Crystal  Symmetry  System  Functional  Remark  Result
zinc-blende aluminum arsenide  -  substitutional silicon impurity at the arsenic site, charge -1, no free-carrier scattering, 1e20 defects/cm³  r2SCAN + T-matrix and Boltzmann transport  this method missed its lab check on dopants that give free carriers; the defect's scattering is probably a little low  mean phonon-defect scattering rate at 0.5 THz (force-constant perturbation only) 0.0014 ns⁻¹; mean phonon-defect scattering rate at 1 THz (force-constant perturbation only) 0.024 ns⁻¹; mean phonon-defect scattering rate at 1.5 THz (force-constant perturbation only) 0.14 ns⁻¹; mean phonon-defect scattering rate at 2 THz (force-constant perturbation only) 0.61 ns⁻¹; mean phonon-defect scattering rate at 3 THz (force-constant perturbation only) 13 ns⁻¹; mean phonon-defect scattering rate at 4 THz (force-constant perturbation only) 10 ns⁻¹
zinc-blende GaAs  F-43m  V on Ga's site, neutral, 2 unpaired electrons, 1e20 defects/cm³  PBEsol (partly with r2SCAN force constants) + T-matrix and Boltzmann transport  the same calculation in r2SCAN missed its lab check; leaves out scattering by the defect's spin or reorientation; from a small supercell, whose images affect the defect strongly  mean phonon-defect scattering rate at 0.5 THz (force-constant perturbation only) 0.034 ns⁻¹; mean phonon-defect scattering rate at 1 THz (force-constant perturbation only) 0.76 ns⁻¹; mean phonon-defect scattering rate at 1.5 THz (force-constant perturbation only) 7.2 ns⁻¹; mean phonon-defect scattering rate at 2 THz (force-constant perturbation only) 30 ns⁻¹; mean phonon-defect scattering rate at 3 THz (force-constant perturbation only) 27 ns⁻¹; mean phonon-defect scattering rate at 4 THz (force-constant perturbation only) 2.4 ns⁻¹
wurtzite AlN  P63mc  interstitial H, charge -1, no free-carrier scattering, 1e20 defects/cm³  PBEsol (partly with r2SCAN force constants) + T-matrix and Boltzmann transport  the same calculation in r2SCAN missed its lab check on dopants that give free carriers; the defect's scattering is probably a little low  mean phonon-defect scattering rate at 2 THz (force-constant perturbation only) 0.21 ns⁻¹; mean phonon-defect scattering rate at 3 THz (force-constant perturbation only) 0.96 ns⁻¹; mean phonon-defect scattering rate at 4 THz (force-constant perturbation only) 2.7 ns⁻¹; mean phonon-defect scattering rate at 6 THz (force-constant perturbation only) 12 ns⁻¹; mean phonon-defect scattering rate at 8 THz (force-constant perturbation only) 48 ns⁻¹; mean phonon-defect scattering rate at 12 THz (force-constant perturbation only) 37 ns⁻¹
MgO  Fm-3m  Co on Mg's site, neutral, 3 unpaired electrons, 1e20 defects/cm³  r2SCAN + T-matrix and Boltzmann transport  this method missed its lab check; leaves out scattering by the defect's spin or reorientation  mean phonon-defect scattering rate at 2 THz (force-constant perturbation only) 0.019 ns⁻¹; mean phonon-defect scattering rate at 3 THz (force-constant perturbation only) 0.093 ns⁻¹; mean phonon-defect scattering rate at 4 THz (force-constant perturbation only) 0.29 ns⁻¹; mean phonon-defect scattering rate at 6 THz (force-constant perturbation only) 1.4 ns⁻¹; mean phonon-defect scattering rate at 8 THz (force-constant perturbation only) 6.3 ns⁻¹; mean phonon-defect scattering rate at 12 THz (force-constant perturbation only) 18 ns⁻¹
zinc-blende indium arsenide  #216  copper at an interstitial site, charge +1, no free-carrier scattering, 1e20 defects/cm³  r2SCAN + T-matrix and Boltzmann transport  this method missed its lab check on dopants that give free carriers; the defect's scattering is probably a little low; the host's gap nearly or wholly closes in this functional  mean phonon-defect scattering rate at 0.5 THz (force-constant perturbation only) 0.028 ns⁻¹; mean phonon-defect scattering rate at 1 THz (force-constant perturbation only) 1.7 ns⁻¹; mean phonon-defect scattering rate at 1.5 THz (force-constant perturbation only) 34 ns⁻¹; mean phonon-defect scattering rate at 2 THz (force-constant perturbation only) 34 ns⁻¹
carbon  #227  substitutional zinc impurity, charge +1, 3 unpaired electrons, no free-carrier scattering, 1e20 defects/cm³  HSE06 (partly with r2SCAN force constants) + T-matrix and Boltzmann transport  the same calculation in r2SCAN missed its lab check on dopants that give free carriers; leaves out scattering by the defect's spin or reorientation; from a small supercell, whose images affect the defect strongly  mean phonon-defect scattering rate at 4 THz (force-constant perturbation only) 0.26 ns⁻¹; mean phonon-defect scattering rate at 6 THz (force-constant perturbation only) 1.5 ns⁻¹; mean phonon-defect scattering rate at 8 THz (force-constant perturbation only) 5.8 ns⁻¹; mean phonon-defect scattering rate at 12 THz (force-constant perturbation only) 150 ns⁻¹; mean phonon-defect scattering rate at 16 THz (force-constant perturbation only) 130 ns⁻¹; mean phonon-defect scattering rate at 24 THz (force-constant perturbation only) 96 ns⁻¹
zinc-blende Ge<sub>0.5</sub>Si<sub>0.5</sub>  -  nickel at an interstitial site, ordered model, neutral, 1e20 defects/cm³  PBEsol (partly with r2SCAN force constants) + T-matrix and Boltzmann transport  the same calculation in r2SCAN missed its lab check; the real, disordered material conducts heat much less well; rough, as an atom is too loosely held to be harmonic  mean phonon-defect scattering rate at 0.5 THz (force-constant perturbation only) 0.0049 ns⁻¹; mean phonon-defect scattering rate at 1 THz (force-constant perturbation only) 0.090 ns⁻¹; mean phonon-defect scattering rate at 1.5 THz (force-constant perturbation only) 0.68 ns⁻¹; mean phonon-defect scattering rate at 2 THz (force-constant perturbation only) 8.8 ns⁻¹; mean phonon-defect scattering rate at 3 THz (force-constant perturbation only) 56 ns⁻¹; mean phonon-defect scattering rate at 4 THz (force-constant perturbation only) 54 ns⁻¹
B4 zinc oxide  -  copper at an interstitial site, charge +1, no free-carrier scattering, 1e20 defects/cm³  PBEsol (partly with r2SCAN force constants) + T-matrix and Boltzmann transport  the same calculation in r2SCAN missed its lab check on dopants that give free carriers; the defect's scattering is probably a little low  mean phonon-defect scattering rate at 1.5 THz (force-constant perturbation only) 41 ns⁻¹; mean phonon-defect scattering rate at 2 THz (force-constant perturbation only) 31 ns⁻¹; mean phonon-defect scattering rate at 3 THz (force-constant perturbation only) 70 ns⁻¹; mean phonon-defect scattering rate at 4 THz (force-constant perturbation only) 71 ns⁻¹
4H-SiC  P63mc  Zn on C's site, 4H polytype, hexagonal (h) C site, charge -1, 1 unpaired electron, no free-carrier scattering, 1e20 defects/cm³  r2SCAN + T-matrix and Boltzmann transport  this method missed its lab check on dopants that give free carriers; the defect's scattering is probably a little low; leaves out scattering by the defect's spin or reorientation; rough, as its electronic state depends on the k-points  mean phonon-defect scattering rate at 2 THz (force-constant perturbation only) 2.7 ns⁻¹; mean phonon-defect scattering rate at 3 THz (force-constant perturbation only) 21 ns⁻¹; mean phonon-defect scattering rate at 4 THz (force-constant perturbation only) 130 ns⁻¹; mean phonon-defect scattering rate at 6 THz (force-constant perturbation only) 220 ns⁻¹; mean phonon-defect scattering rate at 8 THz (force-constant perturbation only) 240 ns⁻¹; mean phonon-defect scattering rate at 12 THz (force-constant perturbation only) 140 ns⁻¹
diamond cubic silicon  -  fluorine at an interstitial site, charge -1, no free-carrier scattering, 1e20 defects/cm³  r2SCAN + T-matrix and Boltzmann transport  this method missed its lab check on dopants that give free carriers  mean phonon-defect scattering rate at 1 THz (force-constant perturbation only) 0.030 ns⁻¹; mean phonon-defect scattering rate at 1.5 THz (force-constant perturbation only) 0.18 ns⁻¹; mean phonon-defect scattering rate at 2 THz (force-constant perturbation only) 0.81 ns⁻¹; mean phonon-defect scattering rate at 3 THz (force-constant perturbation only) 97 ns⁻¹; mean phonon-defect scattering rate at 4 THz (force-constant perturbation only) 110 ns⁻¹; mean phonon-defect scattering rate at 6 THz (force-constant perturbation only) 55 ns⁻¹
zinc-blende aluminum phosphide  -  substitutional sulfur impurity at the phosphorus site, charge +1, no free-carrier scattering, 1e20 defects/cm³  r2SCAN + T-matrix and Boltzmann transport  this method missed its lab check on dopants that give free carriers; the defect's scattering is probably a little low  mean phonon-defect scattering rate at 1 THz (force-constant perturbation only) 0.0028 ns⁻¹; mean phonon-defect scattering rate at 1.5 THz (force-constant perturbation only) 0.016 ns⁻¹; mean phonon-defect scattering rate at 2 THz (force-constant perturbation only) 0.062 ns⁻¹; mean phonon-defect scattering rate at 3 THz (force-constant perturbation only) 0.72 ns⁻¹; mean phonon-defect scattering rate at 4 THz (force-constant perturbation only) 4.0 ns⁻¹; mean phonon-defect scattering rate at 6 THz (force-constant perturbation only) 3.7 ns⁻¹
wurtzite GaN  P63mc  Li on Ga's site, charge -2, no free-carrier scattering, 1e20 defects/cm³  HSE06 (partly with r2SCAN force constants) + T-matrix and Boltzmann transport  the same calculation in r2SCAN missed its lab check on dopants that give free carriers; the defect's scattering is probably a little low  mean phonon-defect scattering rate at 1 THz (force-constant perturbation only) 0.054 ns⁻¹; mean phonon-defect scattering rate at 1.5 THz (force-constant perturbation only) 0.28 ns⁻¹; mean phonon-defect scattering rate at 2 THz (force-constant perturbation only) 0.96 ns⁻¹; mean phonon-defect scattering rate at 3 THz (force-constant perturbation only) 9.0 ns⁻¹; mean phonon-defect scattering rate at 4 THz (force-constant perturbation only) 99 ns⁻¹; mean phonon-defect scattering rate at 6 THz (force-constant perturbation only) 68 ns⁻¹
diamond-cubic germanium  #227  substitutional lithium impurity, charge -3, Li relaxed off the site, like an interstitial beside a vacancy, no free-carrier scattering, 1e20 defects/cm³  PBEsol (partly with r2SCAN force constants) + T-matrix and Boltzmann transport  the same calculation in r2SCAN missed its lab check on dopants that give free carriers; rough, as its electronic state depends on the k-points; the host's gap nearly or wholly closes in this functional; rough, as a distortion around the defect is nearly unstable; the force constants are rough; sensitive to a small gap between the defect's levels  mean phonon-defect scattering rate at 0.5 THz (force-constant perturbation only) 0.50 ns⁻¹; mean phonon-defect scattering rate at 1 THz (force-constant perturbation only) 20 ns⁻¹; mean phonon-defect scattering rate at 1.5 THz (force-constant perturbation only) 120 ns⁻¹; mean phonon-defect scattering rate at 2 THz (force-constant perturbation only) 100 ns⁻¹; mean phonon-defect scattering rate at 3 THz (force-constant perturbation only) 110 ns⁻¹; mean phonon-defect scattering rate at 4 THz (force-constant perturbation only) 150 ns⁻¹
zinc-blende indium phosphide  #216  fluorine at an interstitial site, charge -1, no free-carrier scattering, 1e20 defects/cm³  r2SCAN + T-matrix and Boltzmann transport  this method missed its lab check on dopants that give free carriers; the defect's scattering is probably a little low  mean phonon-defect scattering rate at 0.5 THz (force-constant perturbation only) 0.034 ns⁻¹; mean phonon-defect scattering rate at 1 THz (force-constant perturbation only) 0.82 ns⁻¹; mean phonon-defect scattering rate at 1.5 THz (force-constant perturbation only) 8.4 ns⁻¹; mean phonon-defect scattering rate at 2 THz (force-constant perturbation only) 30 ns⁻¹; mean phonon-defect scattering rate at 3 THz (force-constant perturbation only) 26 ns⁻¹
BN  F-43m  Mg on B's site, charge +1, 2 unpaired electrons, no free-carrier scattering, 1e20 defects/cm³  HSE06 (partly with r2SCAN force constants) + T-matrix and Boltzmann transport  the same calculation in r2SCAN missed its lab check on dopants that give free carriers; the defect's scattering is probably a little low; leaves out scattering by the defect's spin or reorientation; rough, as its spin state depends on the k-points  mean phonon-defect scattering rate at 3 THz (force-constant perturbation only) 0.40 ns⁻¹; mean phonon-defect scattering rate at 4 THz (force-constant perturbation only) 1.4 ns⁻¹; mean phonon-defect scattering rate at 6 THz (force-constant perturbation only) 9.5 ns⁻¹; mean phonon-defect scattering rate at 8 THz (force-constant perturbation only) 56 ns⁻¹; mean phonon-defect scattering rate at 12 THz (force-constant perturbation only) 230 ns⁻¹; mean phonon-defect scattering rate at 16 THz (force-constant perturbation only) 130 ns⁻¹
indium gallium zinc oxide  #160  substitutional titanium impurity at the indium site, ordered model, charge +1, no free-carrier scattering, 1e20 defects/cm³  r2SCAN + T-matrix and Boltzmann transport  this method missed its lab check on dopants that give free carriers; the defect's scattering is probably a little low; the change in the bonds probably reaches beyond the atoms calculated; the real, disordered material conducts heat much less well  mean phonon-defect scattering rate at 0.5 THz (force-constant perturbation only) 0.0055 ns⁻¹; mean phonon-defect scattering rate at 1 THz (force-constant perturbation only) 0.077 ns⁻¹; mean phonon-defect scattering rate at 1.5 THz (force-constant perturbation only) 0.49 ns⁻¹; mean phonon-defect scattering rate at 2 THz (force-constant perturbation only) 3.0 ns⁻¹; mean phonon-defect scattering rate at 3 THz (force-constant perturbation only) 43 ns⁻¹; mean phonon-defect scattering rate at 4 THz (force-constant perturbation only) 54 ns⁻¹
zinc-blende gallium phosphide  -  substitutional nitrogen impurity at the phosphorus site, neutral, 1e20 defects/cm³  HSE06 (partly with r2SCAN force constants) + T-matrix and Boltzmann transport  the same calculation in r2SCAN missed its lab check  mean phonon-defect scattering rate at 0.5 THz (force-constant perturbation only) 0.0011 ns⁻¹; mean phonon-defect scattering rate at 1 THz (force-constant perturbation only) 0.025 ns⁻¹; mean phonon-defect scattering rate at 1.5 THz (force-constant perturbation only) 0.22 ns⁻¹; mean phonon-defect scattering rate at 2 THz (force-constant perturbation only) 1.3 ns⁻¹; mean phonon-defect scattering rate at 3 THz (force-constant perturbation only) 21 ns⁻¹
zinc-blende GaSb  F-43m  Te on Sb's site, charge +1, no free-carrier scattering, 1e20 defects/cm³  PBEsol (partly with r2SCAN force constants) + T-matrix and Boltzmann transport  the same calculation in r2SCAN missed its lab check on dopants that give free carriers; the defect's scattering is probably a little low; the host's gap nearly or wholly closes in this functional  mean phonon-defect scattering rate at 0.5 THz (force-constant perturbation only) 0.0077 ns⁻¹; mean phonon-defect scattering rate at 1 THz (force-constant perturbation only) 0.31 ns⁻¹; mean phonon-defect scattering rate at 1.5 THz (force-constant perturbation only) 6.3 ns⁻¹; mean phonon-defect scattering rate at 2 THz (force-constant perturbation only) 3.9 ns⁻¹; mean phonon-defect scattering rate at 3 THz (force-constant perturbation only) 3.4 ns⁻¹
β-gallium oxide  -  copper at an interstitial site, charge +1, no free-carrier scattering, 1e20 defects/cm³  r2SCAN + T-matrix and Boltzmann transport  this method missed its lab check on dopants that give free carriers; the defect's scattering is probably a little low; the longest shear waves are probably too slow  mean phonon-defect scattering rate at 1 THz (force-constant perturbation only) 0.34 ns⁻¹
cubic boron arsenide  -  carbon at an interstitial site, charge +1, 1 unpaired electron, no free-carrier scattering, 1e20 defects/cm³  PBEsol (partly with r2SCAN force constants) + T-matrix and Boltzmann transport  the same calculation in r2SCAN missed its lab check on dopants that give free carriers; leaves out scattering by the defect's spin or reorientation; from a small supercell, whose images affect the defect strongly  mean phonon-defect scattering rate at 1.5 THz (force-constant perturbation only) 1.0 ns⁻¹; mean phonon-defect scattering rate at 2 THz (force-constant perturbation only) 4.3 ns⁻¹; mean phonon-defect scattering rate at 3 THz (force-constant perturbation only) 57 ns⁻¹; mean phonon-defect scattering rate at 4 THz (force-constant perturbation only) 92 ns⁻¹; mean phonon-defect scattering rate at 6 THz (force-constant perturbation only) 39 ns⁻¹; mean phonon-defect scattering rate at 8 THz (force-constant perturbation only) 31 ns⁻¹
beta-silicon nitride  -  substitutional magnesium impurity at the silicon site, neutral, 2 unpaired electrons, 1e20 defects/cm³  r2SCAN + T-matrix and Boltzmann transport  this method missed its lab check; leaves out scattering by the defect's spin or reorientation; this method makes the pure crystal's conductivity far too high; the force constants are rough; sensitive to a small gap between the defect's levels  mean phonon-defect scattering rate at 2 THz (force-constant perturbation only) 3.4 ns⁻¹; mean phonon-defect scattering rate at 3 THz (force-constant perturbation only) 42 ns⁻¹; mean phonon-defect scattering rate at 4 THz (force-constant perturbation only) 62 ns⁻¹; mean phonon-defect scattering rate at 6 THz (force-constant perturbation only) 290 ns⁻¹; mean phonon-defect scattering rate at 8 THz (force-constant perturbation only) 220 ns⁻¹; mean phonon-defect scattering rate at 12 THz (force-constant perturbation only) 160 ns⁻¹
monoclinic hafnium oxide  #14  substitutional scandium impurity at the hafnium site, charge -1, no free-carrier scattering, 1e20 defects/cm³  PBEsol (partly with r2SCAN force constants) + T-matrix and Boltzmann transport  the same calculation in r2SCAN missed its lab check on dopants that give free carriers; the defect's scattering is probably a little low; the host's anharmonic force constants fit less well than usual  mean phonon-defect scattering rate at 1.5 THz (force-constant perturbation only) 0.34 ns⁻¹; mean phonon-defect scattering rate at 2 THz (force-constant perturbation only) 1.3 ns⁻¹; mean phonon-defect scattering rate at 3 THz (force-constant perturbation only) 11 ns⁻¹; mean phonon-defect scattering rate at 4 THz (force-constant perturbation only) 21 ns⁻¹; mean phonon-defect scattering rate at 6 THz (force-constant perturbation only) 31 ns⁻¹; mean phonon-defect scattering rate at 8 THz (force-constant perturbation only) 18 ns⁻¹
alpha-alumina  #167  substitutional hydrogen impurity at the oxygen site, charge -1, H relaxed off the site, like an interstitial beside a vacancy, no free-carrier scattering, 1e20 defects/cm³  r2SCAN + T-matrix and Boltzmann transport  this method missed its lab check on dopants that give free carriers; the defect's scattering is probably a little low  mean phonon-defect scattering rate at 2 THz (force-constant perturbation only) 1.5 ns⁻¹; mean phonon-defect scattering rate at 3 THz (force-constant perturbation only) 13 ns⁻¹; mean phonon-defect scattering rate at 4 THz (force-constant perturbation only) 160 ns⁻¹; mean phonon-defect scattering rate at 6 THz (force-constant perturbation only) 210 ns⁻¹; mean phonon-defect scattering rate at 8 THz (force-constant perturbation only) 150 ns⁻¹; mean phonon-defect scattering rate at 12 THz (force-constant perturbation only) 150 ns⁻¹
cubic indium oxide  -  substitutional rhodium impurity at the indium site, S6-symmetric In site, neutral, 1e20 defects/cm³  r2SCAN + T-matrix and Boltzmann transport  this method missed its lab check  mean phonon-defect scattering rate at 0.5 THz (force-constant perturbation only) 0.0086 ns⁻¹; mean phonon-defect scattering rate at 1 THz (force-constant perturbation only) 0.11 ns⁻¹; mean phonon-defect scattering rate at 1.5 THz (force-constant perturbation only) 0.49 ns⁻¹; mean phonon-defect scattering rate at 2 THz (force-constant perturbation only) 1.5 ns⁻¹; mean phonon-defect scattering rate at 3 THz (force-constant perturbation only) 19 ns⁻¹; mean phonon-defect scattering rate at 4 THz (force-constant perturbation only) 28 ns⁻¹